Simulation summary

| Formula | Space group | Case | Theory | Remark | ¹¹⁹Sn isotropic hyperfine parameter [MHz] | A_dip(¹¹⁹Sn) (A∥ = A_iso + 2A_dip) [MHz] |
|---|---|---|---|---|---|---|
| rutile SnO2 | P42/mnm | Al on Sn's site, charge +1, spin 1, about C1 symmetry, nucleus: Sn with 6 O at 2.03 to 2.25 Å, 2.25 Å from the atom with the most spin, mean of 2 alike | DD-PBE0 on HSE06 geometries | the isotropic part lacks core polarization | 52.0 | 2.41 |